First-principles data

Mo₂PtTi (space group F-43m); r2SCAN; electronic DOS in a window of about ±0.2 eV centered on the Fermi energy 1.373 states/eV per atom; mean Fermi speed 2.542 10⁵ m/s; intraband plasma frequency ωp (isotropic average) 4.692 eV; ρ0λ averaged over transport directions 6.999 10⁻¹⁶ Ω m²
B2 CuPd, -0.5% isotropic strain within the (111) plane; PBEsol; electronic DOS in a window of about ±0.2 eV centered on the Fermi energy 0.984 states/eV per atom; mean Fermi speed 3.121 10⁵ m/s; elastic strain energy 0.736 meV atom⁻¹; mean biaxial stress (tension positive) -1.833 GPa
AsC₂SZr₄ (space group P-6m2); revTPSS; electronic DOS in a window of about ±0.2 eV centered on the Fermi energy 0.393 states/eV per atom
CaPdRhP2 (space group I-4m2); r2SCAN+SOC; electronic DOS in a window of about ±0.2 eV centered on the Fermi energy 0.476 states/eV per atom
Zr5Mo (space group C2/m), -1.2% biaxial strain in the (001) plane; HSE06; electronic DOS in a window of about ±0.2 eV centered on the Fermi energy 0.885 states/eV per atom; elastic strain energy 3.471 meV atom⁻¹; mean biaxial stress (tension positive) -2.272 GPa
AuSr₂Zn (space group R3m); r2SCAN+SOC; electronic DOS in a window of about ±0.2 eV centered on the Fermi energy 0.711 states/eV per atom; mean Fermi speed 4.887 10⁵ m/s
ordered In₀.₇₅Al₀.₂₅Sb₀.₅As₀.₅ (space group R3m), (0001) plane strained biaxially by +2.4%, remaining dimensions unchanged; LDA; electronic DOS in a window of about ±0.2 eV centered on the Fermi energy 0.044 states/eV per atom
PtCo2Pd (space group P4mm); vdW-DF-cx; electronic DOS in a window of about ±0.2 eV centered on the Fermi energy 0.993 states/eV per atom; mean Fermi speed 3.661 10⁵ m/s; spin polarization around the Fermi energy -53.51 %; largest local magnetic moment (spin contribution) 1.792 μ_B
CrNa₂Se₄Ti (space group P2/m); r2SCAN+rVV10 (remark: doubtful: the cells may be in different spin or electronic states, so their differences needn't come from the stated change); electronic DOS in a window of about ±0.2 eV centered on the Fermi energy 0.290 states/eV per atom
Co₄GeMn₃ (space group I4/mmm), (100) plane strained biaxially by +1.6%, remaining dimensions unchanged; HSE06; electronic DOS in a window of about ±0.2 eV centered on the Fermi energy 0.440 states/eV per atom; spin polarization around the Fermi energy -38.28 %; largest local magnetic moment (spin contribution) 3.935 μ_B
TaRhCu2 (space group I-4m2); MS1; electronic DOS in a window of about ±0.2 eV centered on the Fermi energy 0.526 states/eV per atom; mean Fermi speed 2.190 10⁵ m/s
AlMg₂Pd₂ (space group Immm), +1.5% [001] uniaxial strain; AM05; electronic DOS in a window of about ±0.2 eV centered on the Fermi energy 0.384 states/eV per atom